| crystal | space group | method | hydrostatic pressure coefficient of the energy gap [meV/GPa] | computed volume deformation potential of the band gap a_V [eV] | computed hydrostatic deformation potential of the lowest direct gap (dE/d ln V) [eV] | modulus of hydrostatic compression [GPa] |
|---|---|---|---|---|---|---|
| SrScSi₄N₇ | No. 186 | DFT-r2SCAN | 26.7 | -5.25 | -4.99 | 197 |